Calculated properties

1. Mg3ZnSe2Te2 (C2): r2SCAN meta-GGA mean distance from Zn to its 4 nearest neighbours 2.571 Å, mean distance from Mg to its 4 nearest neighbours 2.685 Å
2. Zn6SSe2Te3 (Pm): r2SCAN meta-GGA mean distance from Zn to its 4 nearest neighbours 2.535 Å
3. ZnCd5Se6 (C2): HSE06 hybrid DFT mean distance from Zn to its 4 nearest neighbours 2.535 Å, mean distance from Cd to its 4 nearest neighbours 2.682 Å
4. ZnCd3SSe2Te (Amm2): r2SCAN meta-GGA mean distance from Zn to its 4 nearest neighbours 2.511 Å
5. ZnCd3STe3 (Cm): r2SCAN meta-GGA mean distance from Zn to its 4 nearest neighbours 2.583 Å, mean distance from Cd to its 4 nearest neighbours 2.766 Å